DFT results

compound  symmetry  case  method  remark  result  expt.
hexagonal ordered WTe1.75Se0.25  P63mc  -  r2SCAN+rVV10  -  V/N 25.1 Å³/atom  -
tetragonal AlGeSbO6  P42nm  -  r2SCAN+rVV10  -  mass density 5.97 g cm⁻³; E_hull (compound itself excluded from the hull) -11 meV/atom; E_coh 5.31 eV atom⁻¹  -
triclinic KGaAs2O7(1-20) surface  P-1  -  r2SCAN meta-GGA  -  surface energy per unit area 0.66 J m-2  -
cubic TiSi7C8  F-43m  -  r2SCAN+rVV10  -  mass density 3.32 g cm⁻³; E_hull (compound itself excluded from the hull) 158 meV/atom; E_coh 6.52 eV atom⁻¹  -
monoclinic Cu2B2SeS3  C2  -  r2SCAN meta-GGA  -  ionisation energy of a hydrogen-like donor 73.4 meV; a_B* of a hydrogen-like donor 10.5 angstrom; effective static dielectric constant seen by a point charge 9.3  -
rhombohedral Ti17S20  R3m  -  r2SCAN meta-GGA  the magnetic order is undecided  largest local moment 0.54 Bohr magnetons; magnetization 0.05 T; Fermi-level spin polarization magnitude 0.00 %; energy gain of the FM state over the most stable alternative spin configuration -1 meV per magnetic atom  -
Hg3As4O12I2  P-1  -  r2SCAN+rVV10  -  theoretical band gap E_g 1.16 eV  -
tetragonal LaBiO2Se  I41/amd  -  r2SCAN meta-GGA  -  bulk modulus K 79 GPa  -
tetragonal Na3Pd13Si2  P4/mmm  -  r2SCAN meta-GGA  -  bulk modulus K 123 GPa  -
tetragonal Tl2Ag2HfTe4  P42/mcm  compare: mixture  PBEsol against the same mixture relaxed again  -  ΔE vs. competing-phase mixture (PBEsol) 47 meV/atom  -
tetragonal ordered Sn0.1Ge0.9(321) surface  I-4  -  r2SCAN+rVV10  -  surface energy per unit area 1.24 J m-2  -
trigonal NaSrZnSiC6  P-3m1  -  r2SCAN meta-GGA  -  shear modulus 64 GPa; Young's modulus 155 GPa  -
zincblende BeTe  -  -  r2SCAN meta-GGA  -  theoretical minimum direct band gap 4.04 eV  smallest direct gap 4.2 eV
orthorhombic InBr  Cmcm  -  r2SCAN+rVV10  -  magnetic moment per atom 0.00 μB/atom  -
orthorhombic K2GdBr5  Pnma  -  r2SCAN meta-GGA  -  V/N 31.8 Å³/atom  -
rhombohedral BaSn(BO3)2  R-3  -  HSE06 with spin-orbit coupling where it matters, over all directions  -  m_e* 0.68 m_0  -
monoclinic Rb2VSe3(11-1) surface  C2/m  -  r2SCAN meta-GGA  -  surface energy per unit area 0.15 J m-2  -
tetragonal Be2SnSiP4(112) surface  I-4  -  r2SCAN meta-GGA  may be polar  surface energy per unit area 1.20 J m-2  -
orthorhombic NaBiCd4O4(BO3)2(011) surface  Pnma  -  r2SCAN meta-GGA  may be polar  surface energy per unit area 0.87 J m-2  -
Hf6N2Po  C2221  -  DFT (PBEsol)  -  V/N 17.6 Å³/atom  -
orthorhombic Cd2Zn2PSeSBr  P2221  -  r2SCAN meta-GGA  -  mass density 4.79 g cm⁻³; E_coh 2.58 eV atom⁻¹  -
triclinic ZnNiB2O5  P-1  -  HSE06 hybrid DFT  -  E_form -2.08 eV atom⁻¹  -
orthorhombic NbMoAl6(011) surface  Cmmm  sites: 2  RPA, on RPBE's structures  -  CO adsorption energy (RPA) -1.75 eV  -
monoclinic Cs2Au3Sb3  C2  -  r2SCAN+rVV10  -  magnetic moment per atom 0.00 μB/atom  -